Compound & Space group & Case & Functional & Cell parameter a [Å] & Lattice parameter b [Å] & c [Å] & Crystal density [g/cm3] & Mean nearest-neighbour distance [Å] & Shortest bond length from Se to its first coordination sphere [Å] \\
\hline
Ag2ZnSiSSe3 & Cm, #8 & biaxially strained by +2.4% in the (001) plane & r2SCAN & 11.10 & 8.438 & 8.160 & 5.027 & 2.342 & 2.248 \\